First-principles data

With a collision-limit estimate on ωB97M(2)//PBE0-D3(BJ), we obtain for the gas-phase reaction S(OEt)2 → S(OEt) + OEt (remark: not checked against measurements) an upper-bound log10 k(p→∞) at 200 °C, with k in s⁻¹ of -9.5, an upper-bound log10 k(p→∞) at 300 °C, with k in s⁻¹ of -4.2 and an upper-bound log10 k(p→∞) at 400 °C, with k in s⁻¹ of -0.6.
With HSE06-D3//r2SCAN+rVV10, we obtain for H₂S on InP(100) (2×2) with P dimers each bearing a single H (not dissociated, surface concentration 0.72E14 cm-2) (remark: not checked against measurements) an electronic adsorption energy ΔE_ads, exothermic negative of -0.45 eV.
With harmonic transition-state theory on optB88-vdW//rev-vdW-DF2, we obtain for the conversion of adsorbed TaBr₅ and adsorbed AlI₂ into adsorbed TaBr₄ and adsorbed AlBrI₂ on Al-terminated Al₃Ta(110) (remark: the same calculation in rev-vdW-DF2 missed its lab check on barriers; close to its periodic image, so may depend on the cell's size) a log10 of the forward rate constant in site⁻¹ s⁻¹ at 200 °C and unit coverages of 12.7, a log10 of the forward rate constant in site⁻¹ s⁻¹ at 300 °C and unit coverages of 12.6, a log10 of the forward rate constant in site⁻¹ s⁻¹ at 400 °C and unit coverages of 12.6 and a log10 of the backward rate constant in site⁻¹ s⁻¹ at 300 °C and unit coverages of -0.3.
With LAK on r2SCAN geometries, we obtain for a Zn atom (bonded to 3 O and 1 H; to 4 O without the defect; 1.72 Å from the defect) at an O vacancy holding one H (charge -1; as H on metal; the missing O was bonded to 1 In, 1 Ga and 1 Zn; nearest metals In at 1.7 Å, In at 2.0 Å, In at 2.3 Å, Zn at 2.3 Å and Zn at 3.7 Å) in amorphous In-Ga-Zn oxide (In:Ga:Zn = 5:1:6) (remark: such values missed their lab check; a learned potential made the glass; the structure isn't a minimum in HSE06; metals trap two of the electrons, and in HSE06 such forms are almost never as stable as charge +1) a ⁶⁷Zn quadrupolar coupling constant C_Q of 33.8 MHz.
Calculations on an O atom (bonded to 1 In and 2 Zn; 2.26 Å from the defect) at an O vacancy (charge +2; the missing O was bonded to 1 In, 1 Ga and 2 Zn; nearest metals Zn at 2.1 Å, In at 2.2 Å, Zn at 2.3 Å, Ga at 2.6 Å and Ga at 3.6 Å) in non-crystalline InGaZnO₄ formed by cooling at 3 kelvin per picosecond with LAK on r2SCAN geometries (remark: such values missed their lab check; a learned potential made the glass; includes a lasting rearrangement of the glass) yield a ¹⁷O quadrupolar coupling constant C_Q of 4.43 MHz.
Calculations on an added Ru atom in a-LaAlO₃ (defect charge +2, ensemble average over cells) with r²SCAN (remark: not checked against measurements; a learned potential made the glass; a lower path may be missing) yield an Em for migration 10 Å away from the lowest-energy site of 3.38 eV.
With r2SCAN+rVV10, we obtain for pseudomorphic Al/c-TaN(100) with a clean substrate surface (remark: this method missed its lab check on wetting; depends on the slab's thickness, as the crystal is unstable; a soft, vacancy-free slab, unlike the real crystal; the slab's layers can slide, which moves energies by 0.2 eV) a layer 1 addition energy per atom, relative to the equilibrium bulk metal (negative: wets) of 0.13 eV, a Δγ = (EML/sub − E_sub − N E_bulk)/A of 0.21 J/m^2 and an adsorption energy per atom of the first monolayer, free-atom reference (positive = exothermic) of 3.61 eV.
With HISS + transition-state theory with a kT/h prefactor, we obtain for an O vacancy near the interface of HfO2/SiO2 on Si(001) (1.1 Å into the amorphous HfO2 from interface 2, the first interface of SiO2 with HfO2, total charge +1, reaction: H in the O vacancy → the vacancy + H on a nearby anion) (remark: one path at one site in one model; not checked against measurements) a lg(kf/s⁻¹), ZPE-corrected, at 125 °C of -29.1 and a lg(kf/s⁻¹), ZPE-corrected, at 400 °C of -11.7.
Calculations on the reaction NH2* + ethanedithiol → C2H5S2* + NH3 (ethanedithiol = 1,2-ethanedithiol) on amorphous Si3N4 with 4.3 NH2 and 4.3 NH per nm² (1.16 nm² cell, gas at 10 Pa) with transition-state theory on ωB97M-V//r2SCAN+rVV10 (remark: r2SCAN+rVV10 missed its lab check on sticking probabilities; a higher saddle may lie on the way; its edge-sharing tetrahedra may be unusually reactive; one patch of a glass that a learned potential made; the saddle covers only part of the step; the slab has a lower form) yield an Arrhenius activation energy at 250 °C, relative to the adsorbed state of 1.06 eV, a log10 of the first-order rate constant for reaction of the adsorbed species, in s⁻¹, at 250 °C of 0.8, a log10 of the backward rate constant (s⁻¹) at 250 °C of 12.0 and a lg of the reactive collision probability at the surface at 250 °C of -8.9.
With ωB97M-V//ωB97X-D3(BJ), we obtain for the gas-phase dissociation Si(O)MeCl⁺ → SiMeCl + O⁺ (remark: not checked against measurements) a dissociation energy D_0 of 9.79 eV.
With ωB97X-D3(BJ), we obtain for gaseous Ir(MeCp)(CO)2⁺ (doublet, cation of: dicarbonyl(methylcyclopentadienyl)iridium) a zero-point energy of 3.552 eV.
Calculations on the dissociative attachment of a free electron to SiBr₂I (gas phase, products SiBr₂⁻ and I) with PBE0-D3(BJ)//ωB97X-D3(BJ) (remark: not checked against measurements) yield a thermochemical threshold at 0 K of 0.12 eV.